First-principles data

Ni3Zn (Pm-3m) by r2SCAN => optical absorption per unit volume of a small spherical particle in water between 400 and 700 nm 19 μm²/μm³, optical absorption per unit volume of a small spherical particle in water between 700 and 1350 nm 3.5 μm²/μm³
Sr3Ge5 (strontium germanide) (Cmcm) by r2SCAN => optical absorption per unit volume of a small spherical particle in water between 400 and 700 nm 12 μm²/μm³, optical absorption per unit volume of a small spherical particle in water between 700 and 1350 nm 6.7 μm²/μm³
Fe2Rh (Cmcm) by r2SCAN => optical absorption per unit volume of a small spherical particle in water between 400 and 700 nm 11 μm²/μm³, optical absorption per unit volume of a small spherical particle in water between 700 and 1350 nm 5.5 μm²/μm³
Mg-Ag-Zn-Al compound MgAgZnAl2 (I4mm) by r2SCAN => optical absorption per unit volume of a small spherical particle in water between 400 and 700 nm 9.5 μm²/μm³, optical absorption per unit volume of a small spherical particle in water between 700 and 1350 nm 3.9 μm²/μm³
YPt2B (yttrium platinum boride) (P6_222) by r2SCAN => optical absorption per unit volume of a small spherical particle in water between 400 and 700 nm 15 μm²/μm³, optical absorption per unit volume of a small spherical particle in water between 700 and 1350 nm 4.7 μm²/μm³
BiSc6Se3Si2 (C2/m) by r2SCAN => optical absorption per unit volume of a small spherical particle in water between 400 and 700 nm 16 μm²/μm³, optical absorption per unit volume of a small spherical particle in water between 700 and 1350 nm 5.2 μm²/μm³
Ca-Ni-Rh-Ga compound CaNiRh2Ga4 (R-3m) by r2SCAN => optical absorption per unit volume of a small spherical particle in water between 400 and 700 nm 24 μm²/μm³, optical absorption per unit volume of a small spherical particle in water between 700 and 1350 nm 5.2 μm²/μm³
Mg-Pd-Au compound Mg6Pd2Au (P-3m1) by r2SCAN => optical absorption per unit volume of a small spherical particle in water between 400 and 700 nm 21 μm²/μm³, optical absorption per unit volume of a small spherical particle in water between 700 and 1350 nm 3.2 μm²/μm³
SrRuGe (strontium ruthenium germanide) (P4/nmm) by r2SCAN+rVV10 => optical absorption per unit volume of a small spherical particle in water between 400 and 700 nm 17 μm²/μm³, optical absorption per unit volume of a small spherical particle in water between 700 and 1350 nm 6.1 μm²/μm³
La-Ti-Ta-Ir compound LaTiTaIr2 (I-4m2) by r2SCAN => optical absorption per unit volume of a small spherical particle in water between 400 and 700 nm 14 μm²/μm³, optical absorption per unit volume of a small spherical particle in water between 700 and 1350 nm 5.7 μm²/μm³
Bi3AsSe2 (C2/c) by r2SCAN+rVV10 => optical absorption per unit volume of a small spherical particle in water between 400 and 700 nm 7.7 μm²/μm³, optical absorption per unit volume of a small spherical particle in water between 700 and 1350 nm 3.6 μm²/μm³
La2CoRu2 (Immm) by r2SCAN => optical absorption per unit volume of a small spherical particle in water between 400 and 700 nm 11 μm²/μm³, optical absorption per unit volume of a small spherical particle in water between 700 and 1350 nm 4.2 μm²/μm³
Ce-Al compound CeAl4 (I4/mmm) by r2SCAN => optical absorption per unit volume of a small spherical particle in water between 400 and 700 nm 10 μm²/μm³, optical absorption per unit volume of a small spherical particle in water between 700 and 1350 nm 4.7 μm²/μm³
Ca2InSn2 (P4/mbm) by r2SCAN => optical absorption per unit volume of a small spherical particle in water between 400 and 700 nm 13 μm²/μm³, optical absorption per unit volume of a small spherical particle in water between 700 and 1350 nm 7.0 μm²/μm³
Pd7InGe2 (I4/mmm) by r2SCAN => optical absorption per unit volume of a small spherical particle in water between 400 and 700 nm 20 μm²/μm³, optical absorption per unit volume of a small spherical particle in water between 700 and 1350 nm 4.9 μm²/μm³
CaRh3SnGe (calcium rhodium tin germanide) (P-6m2) by r2SCAN => optical absorption per unit volume of a small spherical particle in water between 400 and 700 nm 24 μm²/μm³, optical absorption per unit volume of a small spherical particle in water between 700 and 1350 nm 3.7 μm²/μm³
Sr-Ag-Au compound SrAg3Au (I4mm) by r2SCAN => optical absorption per unit volume of a small spherical particle in water between 400 and 700 nm 41 μm²/μm³, optical absorption per unit volume of a small spherical particle in water between 700 and 1350 nm 6.4 μm²/μm³
Ag-Zn-Al compound AgZn4Al2 (R-3m) by r2SCAN => optical absorption per unit volume of a small spherical particle in water between 400 and 700 nm 3.5 μm²/μm³, optical absorption per unit volume of a small spherical particle in water between 700 and 1350 nm 1.1 μm²/μm³
Ta-Nb-Ir compound Ta5Nb4Ir (P4/mmm) by r2SCAN => optical absorption per unit volume of a small spherical particle in water between 400 and 700 nm 16 μm²/μm³, optical absorption per unit volume of a small spherical particle in water between 700 and 1350 nm 3.4 μm²/μm³
V2GaN (vanadium gallium nitride) (R3m) by r2SCAN => optical absorption per unit volume of a small spherical particle in water between 400 and 700 nm 13 μm²/μm³, optical absorption per unit volume of a small spherical particle in water between 700 and 1350 nm 5.4 μm²/μm³
Sc4ZrSb5 (scandium zirconium antimonide) (Immm) by r2SCAN+rVV10 => optical absorption per unit volume of a small spherical particle in water between 400 and 700 nm 12 μm²/μm³, optical absorption per unit volume of a small spherical particle in water between 700 and 1350 nm 5.9 μm²/μm³
Ba-Pt compound Ba3Pt2 (R-3m) by r2SCAN+rVV10 => optical absorption per unit volume of a small spherical particle in water between 400 and 700 nm 17 μm²/μm³, optical absorption per unit volume of a small spherical particle in water between 700 and 1350 nm 15 μm²/μm³
Ba-Sr-Bi compound BaSr5Bi4 (C2/m) by r2SCAN+rVV10 => optical absorption per unit volume of a small spherical particle in water between 400 and 700 nm 10 μm²/μm³, optical absorption per unit volume of a small spherical particle in water between 700 and 1350 nm 1.9 μm²/μm³
Ca-Y-Zn compound CaY2Zn6 (P6/mmm) by r2SCAN => optical absorption per unit volume of a small spherical particle in water between 400 and 700 nm 34 μm²/μm³, optical absorption per unit volume of a small spherical particle in water between 700 and 1350 nm 4.7 μm²/μm³
Hf5In3B (hafnium indium boride) (P6_3/mcm) by r2SCAN => optical absorption per unit volume of a small spherical particle in water between 400 and 700 nm 17 μm²/μm³, optical absorption per unit volume of a small spherical particle in water between 700 and 1350 nm 5.2 μm²/μm³
As2BiSbZr4 (P-6m2) by r2SCAN => optical absorption per unit volume of a small spherical particle in water between 400 and 700 nm 13 μm²/μm³, optical absorption per unit volume of a small spherical particle in water between 700 and 1350 nm 5.9 μm²/μm³
Sc4PtGe3 (scandium platinum germanide) (Pmm2) by r2SCAN => optical absorption per unit volume of a small spherical particle in water between 400 and 700 nm 17 μm²/μm³, optical absorption per unit volume of a small spherical particle in water between 700 and 1350 nm 5.8 μm²/μm³
CNbPTi (P-6m2) by r2SCAN => optical absorption per unit volume of a small spherical particle in water between 400 and 700 nm 12 μm²/μm³, optical absorption per unit volume of a small spherical particle in water between 700 and 1350 nm 4.2 μm²/μm³
La4Ir2Br (R-3m) by r2SCAN+rVV10 => optical absorption per unit volume of a small spherical particle in water between 400 and 700 nm 17 μm²/μm³, optical absorption per unit volume of a small spherical particle in water between 700 and 1350 nm 7.6 μm²/μm³
Mn-W-Al compound Mn2WAl (Fm-3m) by r2SCAN => optical absorption per unit volume of a small spherical particle in water between 400 and 700 nm 9.8 μm²/μm³, optical absorption per unit volume of a small spherical particle in water between 700 and 1350 nm 4.6 μm²/μm³
Sr-Cu-Zn compound Sr3Cu3Zn2 (Cmcm) by r2SCAN => optical absorption per unit volume of a small spherical particle in water between 400 and 700 nm 34 μm²/μm³, optical absorption per unit volume of a small spherical particle in water between 700 and 1350 nm 4.8 μm²/μm³
Ca-Au-Ga compound CaAuGa (Pnma) by r2SCAN => optical absorption per unit volume of a small spherical particle in water between 400 and 700 nm 20 μm²/μm³, optical absorption per unit volume of a small spherical particle in water between 700 and 1350 nm 6.8 μm²/μm³